Benchmark for ThSi2-type BaGe2 (I41/amd)

### Density
| source | value | notes |
|---|---|---|
| r2SCAN+rVV10 | 5.65 g/cm³ | calculated |
| PBEsol | 5.724 g/cm³ | calculated |
| r²SCAN | 5.55 g/cm³ | calculated |
| PBE | 5.45 g/cm³ | calculated |
| lab | 5.6 g/cm³ | alpha-ThSi2 type, high-pressure phase, measured density |